formula, space group, system, theory, remark, result
Ga4Sb3As, I-42m, Ga vacancy, HSE06, further charges may be stable, transition level (+/-) above Ev 0.12 eV; transition level (+/-) below Ec 0.76 eV
Ta2Pt3Se8, Pbam, Mo on Ta's site, HSE06, further charges may be stable, donor level (+/0) above Ev 0.64 eV; donor level (+/0) below Ec 0.53 eV
diamond-cubic Ge, Fd-3m, interstitial W, DD-RSH-CAM, -, double donor level (2+/+) above Ev 0.03 eV; double donor level (2+/+) below Ec 0.66 eV; donor level (+/0) above Ev 0.46 eV; donor level (+/0) below Ec 0.23 eV
Ge(SeO3)2, Pa-3, interstitial O, r2SCAN with HSE06 band edges, -, double donor level (2+/+) above Ev 0.61 eV
monoclinic S3 Sb1 Y1, P2_1/m, v_{Sb} center, HSE06, further charges may be stable, transition level (+/3-) above Ev 0.60 eV; transition level (+/3-) below Ec 0.79 eV
rock-salt SrS, Fm-3m, N on S's site, HSE06, -, triple donor level (3+/2+) above Ev 0.23 eV; triple donor level (3+/2+) below Ec 3.22 eV
Ca2TiSnSi2O10, P-1, Si vacancy, r2SCAN with HSE06 band edges, further charges may be stable, transition level (4+/3+) above Ev 0.39 eV; transition level (4+/3+) below Ec 4.66 eV
orthorhombic Ag1 In2 Sb1 Te2, Cmc2_1, vanadium substituting for In, DD-RSH-CAM, -, acceptor level (0/-) above Ev 0.19 eV; acceptor level (0/-) below Ec 0.36 eV
monoclinic Ga1 La2 N3, C2/c, "Ga_{La} center, site 8f at 0.24 0.21 0.85", r2SCAN with HSE06 band edges, -, acceptor level (0/-) above Ev 2.03 eV; acceptor level (0/-) below Ec 0.60 eV; double acceptor level (-/2-) above Ev 2.08 eV; double acceptor level (-/2-) below Ec 0.55 eV
orthorhombic Ca1 O11 P4, Cmce, "v_{O} center, site 16g at 0.13 0.15 0.6", DD-RSH-CAM, further charges may be stable, transition level (2+/0) above Ev 3.68 eV; transition level (2+/0) below Ec 7.15 eV
orthorhombic Bi2 Cu1 K1 S4, Cmc2_1, "v_{S} center, site 4a at 0 0.43 0.01", DD-RSH-CAM, further charges may be stable, transition level (2+/0) above Ev 1.20 eV; transition level (2+/0) below Ec 0.44 eV
monoclinic Ag2 Cd1 S3 Se1 Sn1, Cm, "N_{S} center, site 2a at 0.86 0 0.72", HSE06, -, acceptor level (0/-) above Ev 0.60 eV; acceptor level (0/-) below Ec 0.53 eV
tetragonal Ag2 B1 In1 Se4, I-4, v_{B} center, HSE06, -, double acceptor level (-/2-) above Ev 1.07 eV; double acceptor level (-/2-) below Ec 0.44 eV
cubic Cd3 Mg1 Te4, P-43m, Cd_{i} center, r2SCAN+rVV10 with HSE06 band edges, further charges may be stable, transition level (2+/0) above Ev 1.57 eV; transition level (2+/0) below Ec 0.43 eV
monoclinic La1 Se2, P2_1/c, "F_{Se} center, site 4e at 0.5 0.68 0.38", DD-RSH-CAM, -, transition level (+/-) above Ev 0.19 eV; transition level (+/-) below Ec 0.39 eV
orthorhombic Al1 Ba3 F9, Pnma, Ti_{Al} center, r2SCAN with HSE06 band edges, -, triple acceptor level (2-/3-) above Ev 8.49 eV; triple acceptor level (2-/3-) below Ec 0.46 eV
monoclinic Cu1 La1 S2, P2_1/c, "v_{S} center, site 4e at 0.42 0.12 0.72", DD-RSH-CAM, further charges may be stable, transition level (2+/0) above Ev 1.39 eV; transition level (2+/0) below Ec 1.07 eV
hexagonal In3 O4 P1, P6_3, In_{i} center, HSE06, -, transition level (+/-) above Ev 0.93 eV; transition level (+/-) below Ec 0.25 eV
cubic Cd1 O1, Fm-3m, N_{O} center, HSE06, -, donor level (+/0) above Ev 0.63 eV; donor level (+/0) below Ec 0.27 eV
rhombohedral Ca1 O6 Y2 Zr1, R3, Nb_{Zr} center, r2SCAN with HSE06 band edges, -, donor level (+/0) above Ev 4.63 eV; donor level (+/0) below Ec 1.60 eV; acceptor level (0/-) above Ev 5.11 eV; acceptor level (0/-) below Ec 1.12 eV; double acceptor level (-/2-) above Ev 5.55 eV; double acceptor level (-/2-) below Ec 0.68 eV
GaAl2Sb3, Cc, Sb on Ga's site, DD-RSH-CAM, further charges may be stable, double donor level (2+/+) above Ev 0.54 eV; donor level (+/0) above Ev 0.85 eV; donor level (+/0) below Ec 0.78 eV
2H-WS2, -, Cl_{S}–Re_{W} complex, HSE06, at or just beyond a band edge in HSE06, double donor level (2+/+) above Ev -0.07 eV
Li2O, Fm-3m, V on Li's site, r2SCAN with HSE06 band edges, -, transition level (4+/3+) above Ev 0.23 eV
orthorhombic Nb2 O14 S3, Pna2_1, "W_{Nb} center, site 4a at 0.06 0.12 0", r2SCAN with HSE06 band edges, -, donor level (+/0) above Ev 3.06 eV; donor level (+/0) below Ec 1.69 eV
orthorhombic Bi1 Mg1 Sb1 Sr2, Cmc2_1, v_{Bi} center, DD-RSH-CAM, -, double donor level (2+/+) above Ev 0.15 eV; double donor level (2+/+) below Ec 1.10 eV; donor level (+/0) above Ev 1.10 eV; donor level (+/0) below Ec 0.15 eV
tetragonal Hf2 O5 Se2 Y2, I4/mmm, Nb_{Hf} center, r2SCAN with HSE06 band edges, further charges may be stable, donor level (+/0) above Ev 1.64 eV; donor level (+/0) below Ec 1.46 eV; acceptor level (0/-) below Ec 0.50 eV
tetragonal Ag1 As1 In2 S2, I-4m2, v_{S} center, DD-RSH-CAM, -, transition level (2+/0) above Ev 0.46 eV; transition level (2+/0) below Ec 0.53 eV
tetragonal perovskite BaTiO3, -, Nb_{Ti} center, r2SCAN with HSE06 band edges, "further charges may be stable; By its imaginary polar vibration the perfect crystal would distort at 0 K, and these numbers are for the undistorted form", donor level (+/0) above Ev 3.31 eV
theta-Al2O3, C2/m, Hf on Al's site next to a vacancy of O, r²SCAN, at or just beyond a band edge in HSE06, transition level (-/3-) above Ev 5.89 eV
orthorhombic Ca1 Sn1 Sr1, Pnma, v_{Sn} center, DD-RSH-CAM, further charges may be stable, double donor level (2+/+) above Ev 0.43 eV; double donor level (2+/+) below Ec 0.18 eV
BaMg(CO3)2, R-3c, interstitial O, r2SCAN with HSE06 band edges, further charges may be stable, transition level (0/2-) above Ev 2.58 eV; transition level (0/2-) below Ec 3.70 eV
monoclinic B4 Ba1 Bi2 O10, P2_1/c, "vanadium substituting for Bi, site 4e at 0.27 0.65 0.63", r2SCAN with HSE06 band edges, -, transition level (-/3-) above Ev 4.17 eV; transition level (-/3-) below Ec 0.53 eV